{"compound": "gas-phase dipolar dissociation SiH(NiPr2) + e⁻ → SiH⁻ + NiPr2⁺ (rearranged) + e⁻", "method": "r²SCAN-D4//ωB97X-D3(BJ)", "remark": "not checked against measurements", "thermochemical threshold at 0 K [eV]": 7.59}
{"compound": "dissociative attachment of a free electron to CF3CHF (gas phase, products C2HF3⁻ and F)", "system": "parent molecule: 1,2,2,2-tetrafluoroethyl radical", "method": "PBE0-D3(BJ)//ωB97X-D3(BJ)", "remark": "not checked against measurements", "thermochemical threshold at 0 K [eV]": 3.52}
{"compound": "dissociative electron attachment to gas-phase Ir(O)H2 yielding O⁻ and IrH2", "method": "CCSD(T)//ωB97X-D3(BJ)", "remark": "not checked against measurements; some of this molecule's thresholds have a large triples correction", "thermochemical threshold at 0 K [eV]": 3.12}
{"compound": "gas-phase dissociative ionization e⁻ + SiH3(Me-amd) → SiH2(Me-amd)⁺ + H + 2 e⁻", "system": "Me-amd: N,N'-dimethylacetamidinato", "method": "ωB97M-V//ωB97X-D3(BJ)", "remark": "not checked against measurements", "thermochemical threshold at 0 K [eV]": 8.19}
{"compound": "the gas-phase dissociative ionization e⁻ + TiF3(NMe2) → TiF2(NMe2)⁺ + F + 2 e⁻", "method": "B2GP-PLYP-D3(BJ)//ωB97X-D3(BJ)", "remark": "not checked against measurements", "thermochemical threshold at 0 K [eV]": 13.22}
{"compound": "gas-phase dissociative ionization e⁻ + ZnEt2(PMe3) → ZnEt(PMe3)⁺ + C2H5 + 2 e⁻", "method": "B2GP-PLYP-D3(BJ)//ωB97X-D3(BJ)", "remark": "not checked against measurements", "thermochemical threshold at 0 K [eV]": 7.14}
{"compound": "gas-phase dissociative electron attachment e⁻ + ZrCpH2 → ZrCpH + H⁻", "method": "ωB97M-V//ωB97X-D3(BJ)", "remark": "not checked against measurements", "thermochemical threshold at 0 K [eV]": 2.27}
{"compound": "gas-phase ion-pair formation e⁻ + Zr(OiPr)3 → Zr(OiPr)2⁺ + OiPr⁻ + e⁻", "method": "PBE0-D3(BJ)//ωB97X-D3(BJ)", "remark": "not checked against measurements", "thermochemical threshold at 0 K [eV]": 8.96}
{"compound": "gas-phase dissociative ionization e⁻ + GeCl2(NEt2) → GeCl2⁺ + NEt2 + 2 e⁻", "method": "ωB97M-V//ωB97X-D3(BJ)", "remark": "not checked against measurements", "thermochemical threshold at 0 K [eV]": 11.26}
{"compound": "the gas-phase dissociative electron attachment e⁻ + SnCl2(CO) → SnCl(CO) + Cl⁻", "method": "r²SCAN-D4//ωB97X-D3(BJ)", "remark": "not checked against measurements", "thermochemical threshold at 0 K [eV]": 0.13}
{"compound": "the gas-phase dissociative ionization e⁻ + ZnEt(NMe2) → ZnEt⁺ + NMe2 + 2 e⁻", "method": "B2GP-PLYP-D3(BJ)//ωB97X-D3(BJ)", "remark": "not checked against measurements", "thermochemical threshold at 0 K [eV]": 9.85}
{"compound": "gas-phase ion-pair formation e⁻ + GeMe3(OAc) → GeMe3⁺ + OAc⁻ + e⁻", "method": "PBE0-D3(BJ)//ωB97X-D3(BJ)", "remark": "not checked against measurements", "thermochemical threshold at 0 K [eV]": 7.46}
{"compound": "gas-phase dissociative electron attachment e⁻ + MoO2MeCl → MoO2Me⁻ + Cl", "method": "ωB97M-V//ωB97X-D3(BJ)", "remark": "not checked against measurements; a ground state's spin is unsure", "thermochemical threshold at 0 K [eV]": 2.47}
{"compound": "gas-phase ion-pair formation e⁻ + TaF5(PMe3) → TaF4(PMe3)⁺ + F⁻ + e⁻", "method": "ωB97M-V//ωB97X-D3(BJ)", "remark": "not checked against measurements", "thermochemical threshold at 0 K [eV]": 8.96}
{"compound": "gas-phase ion-pair formation e⁻ + TiCp(NH2)2 → Ti(NH2)2⁺ + Cp⁻ + e⁻", "method": "ωB97M-V//ωB97X-D3(BJ)", "remark": "not checked against measurements", "thermochemical threshold at 0 K [eV]": 8.76}
{"compound": "gas-phase electron-impact dissociative ionization MnH + e⁻ → H⁺ + Mn + 2e⁻", "method": "ωB97M-V//ωB97X-D3(BJ)", "remark": "not checked against measurements; a ground state's spin is unsure", "thermochemical threshold at 0 K [eV]": 14.90}